Calculated properties

Calculations on the reaction Mn(iPr-amd)2 → Mn(iPr-amd)* + iPr-amd* (Mn(iPr-amd)2 = bis(N,N'-diisopropylacetamidinato)manganese) on bare Cu(111) (1.48 nm² cell, gas at 10 Pa) with transition-state theory on optB88-vdW//r²SCAN+rVV10 (remark: r2SCAN+rVV10 missed its lab check on sticking probabilities; from a constrained structure, not a true saddle; with estimated vibrations) yield a log10 of the reverse rate constant in s⁻¹ at 250 °C of 10.0.
Calculations on the reaction O-[C3H9Si]* + MoCl5 → O-MoCl4* + [C3H9Si]Cl at a full inhibitor layer of (dimethylamino)trimethylsilane (bound by SiMe3(NMe2) + H* → SiC3H9* + C2H7N; 2.5 per nm²) on α-cristobalite SiO2(101) with 4.9 single silanols per nm² (1.63 nm² cell, gas at 10 Pa) with transition-state theory on HSE06-D3(BJ)//r²SCAN+rVV10 (remark: not checked against measurements; a higher saddle may lie on the way; with estimated vibrations) yield a log10(k/s⁻¹) from the adsorbed state at 400 °C of -12.6.
With transition-state theory on r²SCAN+rVV10, we obtain for the reaction [C7H7N]H* + Hf(NMe2)4 → [C7H7N]Hf(NMe2)3* + HNMe2 (Hf(NMe2)4 = tetrakis(dimethylamido)hafnium) at a full inhibitor layer of p-toluidine (bound by toluidine + OH* → C7H8N* + H2O; 4.2 per nm²), less one molecule per cell, on amorphous HfO2 film surface with an areal OH density of 6.7/nm² (1.19 nm² cell, gas at 10 Pa) (remark: not checked against measurements; an unconfirmed saddle; one patch of a glass that a learned potential made; other bonds change too; with estimated vibrations) a base-10 logarithm of the per-site net rate in s⁻¹ at 150 °C, assuming no competing reactions of -19.6, a base-10 logarithm of the per-site net rate in s⁻¹ at 250 °C, assuming no competing reactions of -17.0 and a base-10 logarithm of the per-site net rate in s⁻¹ at 350 °C, assuming no competing reactions of -15.3.
With RPBE//r²SCAN+rVV10, we obtain for bis(acetylacetonato)dicarbonylruthenium adsorbed on TiN(111) terminated by a full O overlayer where the next N plane would sit, with one H per three O (1.62 nm² cell) (remark: not checked against measurements) an energy change on adsorption of the intact molecule (negative if bound) of 1.09 eV.
With r²SCAN+rVV10, we obtain for the reaction Hf(MeCp)2Me(OMe) → Hf(MeCp)2(OMe)* + Me* (Hf(MeCp)2Me(OMe) = methoxo(methyl)bis(methylcyclopentadienyl)hafnium) at a full inhibitor layer of aniline (bound by aniline → C6H6N* + ½ H2; 2.7 per nm²) on clean (110) facet of W (1.48 nm² cell) (remark: not checked against measurements; a product has no bond to the surface, and might desorb) an energy of the adsorbed products relative to the separated reactants of 2.19 eV.
Calculations on the reaction C3H9Si* → CH3* + C2H6Si* at a full inhibitor layer of (diethylamino)trimethylsilane (bound by SiMe3(NEt2) → C4H10N* + SiC3H9*; 1.3 per nm²) on bare Mo(110) (1.54 nm² cell) with optB88-vdW//r²SCAN+rVV10 (remark: r2SCAN+rVV10 missed its lab check on layers' densities and losses) yield an activation energy barrier of 0.48 eV.
With transition-state theory on r²SCAN+rVV10, we obtain for bis(ethylbenzene)molybdenum adsorbed on bare amorphous Al2O3 (1.11 nm² cell, gas at 10 Pa) (remark: crowded by its periodic images; includes a rearrangement of the surface; one patch of a glass that a learned potential made) a log10 of the equilibrium fractional coverage of the molecular (non-dissociated) precursor state at 250 °C, ignoring its reactions of -0.2.
Calculations on the reaction Ru(tmm)(CO)3 → Ru(tmm)(CO)2* + CO* (Ru(tmm)(CO)3 = tricarbonyl(trimethylenemethane)ruthenium) at a full inhibitor layer of 1-hexene (bound by BuCHCH2 → C6H11* + ½ H2; 4.4 per nm²), less one molecule per cell, on bare Ru(0001) (1.57 nm² cell, gas at 10 Pa) with transition-state theory on rev-vdW-DF2//r²SCAN+rVV10 (remark: not checked against measurements; from a constrained structure, not a true saddle; other bonds change too; the inhibitors move aside, over an unknown barrier; the top may be a constrained point on the way into the layer; the top may be too high; with estimated vibrations) yield a log10(k/s⁻¹) from the adsorbed state at 250 °C of -4.0.
With r²SCAN+rVV10, we obtain for pentakis(dimethylamido)tantalum adsorbed on a full inhibitor layer of aniline (bound by aniline → C6H6N* + ½ H2; 3.9 per nm²), less one molecule per cell, on clean c-TaN(100), distorted (1.54 nm² cell) (remark: the ideal slab's distortion is peculiar to this cell) a minimum molecule–inhibitor H–H distance of 2.04 angstrom, a z(Ta, precursor) − z(top heavy atom, undisturbed layer) of 1.9 angstrom and a Bader charge of the adsorbate of -0.03 e.
Calculations on the reaction PH2(tBu) → PH(tBu)* + H* (PH2(tBu) = (tert-butyl)phosphine) on chlorine-passivated Si0.5Ge0.5(100)-(2×1) surface with a single Cl on every dimer atom (1.22 nm² cell, gas at 10 Pa) with transition-state theory on optB88-vdW//r²SCAN+rVV10 (remark: r2SCAN+rVV10 missed its lab check on sticking probabilities; a lower, reacted state exists; one random arrangement of the alloy; with estimated vibrations) yield a log10(k/s⁻¹) from the adsorbed state at 250 °C of 3.3.
With r²SCAN+rVV10, we obtain for the reaction O-H* + HfCl4 → O-HfCl3* + HCl at a full inhibitor layer of trimethoxy(propyl)silane (bound by Si(nPr)(OMe)3 + H* → SiC5H13O2* + CH4O; 2.0 per nm²) on OH-terminated a-WO3 (4.1 OH/nm²) as a model for tungsten native oxide (1.46 nm² cell) (remark: an unconfirmed saddle; one patch of a glass that a learned potential made) a d_TS(H–Cl), reacting atoms of 2.29 angstrom, a reacting Hf-O distance at the transition state (shorter of two) of 2.45 angstrom, a longer reacting Hf–O bond distance at the saddle point of 3.34 angstrom, a d_TS(O–H), reacting atoms of 0.98 angstrom and a d_TS(Hf–Cl), reacting atoms of 2.45 angstrom.
Calculations on tris(acetylacetonato)rhodium adsorbed on amorphous Si3N4, surface groups: 4.3 NH2/nm² + 4.3 NH/nm² (2.33 nm² cell) with transition-state theory on rev-vdW-DF2//r²SCAN+rVV10 (remark: not checked against measurements; one patch of a glass that a learned potential made; the slab has a lower form) yield an activation energy of non-dissociative desorption at 250 °C (Arrhenius) of 0.82 eV, a log10 of the rate coefficient for molecular desorption in s⁻¹ at 150 °C of 9.6, a log10 of the rate coefficient for molecular desorption in s⁻¹ at 250 °C of 11.5 and a log10 of the rate coefficient for molecular desorption in s⁻¹ at 350 °C of 12.7.
Calculations on the reaction Ru(EtCp)(C7H8)* + H2 → RuH(C7H8)* + EtCpH on wurtzite CoO(0001) with 5.7 bridging OH per nm² (a model of cobalt's native oxide), carrying the product of Ru(EtCp)2 → C14H17Ru* + H* (by C-H scission, and then H2O leaves to the gas, taking the surface's OH with it) (1.40 nm² cell) with optB88-vdW//r²SCAN+rVV10 (remark: not checked against measurements; a higher saddle may lie on the way; a lower path may exist; a spin crossing wasn't calculated; the precursor's own reaction is doubtful; this method nearly closes the oxide's gap) yield a reaction barrier from the adsorbed state of 1.35 eV and an apparent activation energy relative to the separated reactants of 1.22 eV.
With transition-state theory on HSE06-D3(BJ)//r²SCAN+rVV10, we obtain for the reaction Ru(PhEt)(Et-chd) → Ru(PhEt)* + Et-chd (Ru(PhEt)(Et-chd) = (1-ethyl-1,4-cyclohexadiene)(ethylbenzene)ruthenium) on SiC (4H polytype, (0001) surface, one H bound to each top Si) (0.98 nm² cell, gas at 10 Pa) (remark: r2SCAN+rVV10 missed its lab check on sticking probabilities; a lower path may exist; a structure isn't fully relaxed; crowded by its periodic images; on the hexagonally stacked one of this polytype's two terraces; the saddle may be that of another motion) a base-10 logarithm of the per-site net rate in s⁻¹ at 150 °C, assuming no competing reactions of -10.4, a base-10 logarithm of the per-site net rate in s⁻¹ at 250 °C, assuming no competing reactions of -8.4, a base-10 logarithm of the per-site net rate in s⁻¹ at 350 °C, assuming no competing reactions of -7.1 and a base-10 logarithm of the per-site net rate in s⁻¹ at 450 °C, assuming no competing reactions of -6.1.